1. Pb2SSe (space group R-3m), (11-20) surface, 8.5 Å film: DFT-PBEsol mean distance to the nearest neighbour 2.756 Å, distance between the film's outermost nuclei 6.313 Å, shortest distance between two atoms 2.721 Å
2. I-gold(I) bromide: rev-vdW-DF2 calculated widest gap near the Fermi level 1.809 eV, calculated gap between filled and empty levels 1.809 eV